First-principles data

[r2SCAN+rVV10] Tl2BaSnTe4 (I-42m): E_form = -0.77 eV/atom
[DFT (PBEsol)] rhombohedral N2 Ti1 Zr1 (No. 166): PBEsol (∂P/∂T)_V at room temperature = 5.79 MPa/K
[r2SCAN meta-GGA] rhombohedral B2 Ba2 Ca1 O6 (No. 166) (remark: without LO-TO splitting): maximum zone-center phonon frequency (no LO-TO splitting) = 1230 1/cm
[r2SCAN meta-GGA] cubic Mo1 Ru1 Ti2 (No. 225): energy width of the hyperbolic regime = 0.00 eV, C* = 4, perceptual lightness L* = 78, CIE a* = 1, CIELAB yellow-blue coordinate b* = -3, minimum principal-axis plasma energy ħω_p,min = 7.14 eV
[r2SCAN, of the electrons alone, at long wavelengths] tetragonal Pb1 S2 (No. 140): double refraction = 0.165, index of refraction (n) = 3.455
[r2SCAN+rVV10] tetragonal H1 Pd2 Th1 (No. 139): E_form = -0.72 eV/atom
[r2SCAN meta-GGA] orthorhombic Ce2 Mn1 N3 (No. 71): highest magnetic moment on any atom = 2.58 μB, magnetisation μ_0M = 0.00 T, Fermi-level spin polarization magnitude = 0.0 %, E(lowest non-FM order) − E(FM) = -124 meV per magnetic atom
[self-consistent phonons (a learned potential corrected by PBEsol, on DFT's structure as the potential relaxed it when warm)] rhombohedral Ag1 Ge2 Sb1 Te4 (No. 160), temperature: 300: lowest static phonon frequency in the superlattice at room temperature (SCPH, PBEsol-corrected potential) = 20 1/cm, static frequency ω of the lowest-lying unit-cell-doubling phonon at room temperature by SCPH on a PBEsol-corrected potential = 20 1/cm, static frequency of the lowest zone-center optical phonon at room temperature (SCPH, PBEsol-corrected potential) = 47 1/cm, static frequency of the lowest zone-center optical phonon, if polar, at room temperature (SCPH, PBEsol-corrected potential) = 47 1/cm, anharmonicity measure σ^A at room temperature (SCPH, structure relaxed with a PBEsol-corrected MLIP) = 0.36, volume per atom at room temperature (SCPH, PBEsol-corrected ML potential) = 26.91 Å^3/atom
[HSE06 hybrid DFT] orthorhombic TlF (No. 57): theoretical band-gap energy = 3.88 eV
[Boltzmann transport at a constant relaxation time (r2SCAN's bands fitted to HSE06's, with spin-orbit coupling)] hexagonal Pb1 Te1 (No. 194), temperature: 600, bands: hse06, doping: 20: Seebeck coefficient at 600 K and a hole concentration of 10²⁰ cm⁻³ in the constant relaxation time approximation = 171 uV/K, transport effective mass of holes for p = 10²⁰ cm⁻³ at 600 K = 0.30 m₀, N_v*K* for holes (p = 10²⁰ cm⁻³, T = 600 K) = 4.3, power factor S²σ at optimal hole doping at 600 K for a relaxation time of 10 fs = 45.5 μW/(cm K²), peak thermoelectric power factor (PF) for holes along the most favourable axis at 600 K with a constant relaxation time of 10 fs = 93.4 μW/(cm K²), ratio of the maximum p-type power factor along the best axis to the worst-axis power factor at the same carrier concentration and 600 K = 3.9
[r2SCAN meta-GGA] NaLiCl2 (P4/mmm) (remark: without LO-TO splitting): maximum zone-center phonon frequency (no LO-TO splitting) = 246 1/cm
[r2SCAN meta-GGA] tetragonal B2 C2 Tm1 (No. 127) (remark: 4f moments left out): magnetic moment = 0.00 μB per atom
[r2SCAN+rVV10] orthorhombic Au1 Na1 S1 (No. 63): energy above the convex hull of competing phases = 31 meV/atom
[r2SCAN meta-GGA] B2 TaMo: E_form = -0.20 eV/atom
[isotropic Eliashberg theory in r2SCAN] LaAg2Si2 (I4/mmm): superconducting transition temperature from isotropic Eliashberg theory = 0.0 K
[PET-MAD, harmonic, on a structure that the potential relaxed and DFT didn't] tetragonal Ge4 Pt4 Sr1 (No. 87), element: Sr: minimum optical mode frequency at Γ from a machine-learning force field (MLFF, imaginary modes negative) = -22 1/cm, highest Γ-point phonon frequency without LO-TO splitting (machine-learning potential) = 243 1/cm, phonon ω_min over cell-doubling q (ML potential, < 0 if imaginary) = -34 1/cm, largest imaginary phonon frequency from a machine-learning potential (given as negative, 0 if none) = -34 1/cm, MLIP maximum phonon frequency = 254 1/cm
[r2SCAN+rVV10] Ca2H3 (P-3m1): highest magnetic moment on any atom = 0.04 μB, magnetisation μ_0M = 0.09 T, Fermi-level spin polarization magnitude = 37 %
[HSE06 hybrid DFT] trigonal In3 P1 S2 (No. 156): theoretical smallest valence-to-conduction band separation at the same k-point = 1.14 eV
[r2SCAN with independent particles and HSE06's gap, at 589 nm] pyrite-type CdO2: Δn at 589 nm (for hν < direct E_g) = 0.000, refractive index at 589 nm (for photon energies below the direct gap) = 1.95
[r2SCAN meta-GGA] MoTc2B4C (P3m1): theoretical band-gap energy = 0.00 eV
[r2SCAN+rVV10] rhombohedral Cl1 In1 S1 (No. 160): theoretical band-gap energy = 2.74 eV
[PBEsol with the coupling to phonons] ScNb3In2C2 (P3m1): Sommerfeld constant γ = 4.47 mJ/(mol K²)
[HSE06 hybrid DFT] rhombohedral Ca6 Ga7 Nb3 O24 (No. 167): theoretical band-gap energy = 4.22 eV
[r2SCAN meta-GGA] trigonal Ag1 Br3 Li2 (No. 164): mass per unit volume = 4.55 g/cm³, energy above the convex hull of competing phases = 15 meV/atom, atomization energy per atom = 2.97 eV/atom